Computed values

compound	symmetry	system	method	remark	relative energy vs. the run started from ferromagnetic order [meV per Fe atom]
BaFePtO6	P-31c, no. 163	spins alternating (0001) planes	rSCAN	doubtful: it includes the strain energy of another functional's geometry	24.12
Fe2Sn	P-3m1, no. 164	no spin	r2SCAN meta-GGA	doubtful: it includes the strain energy of another functional's geometry	758.3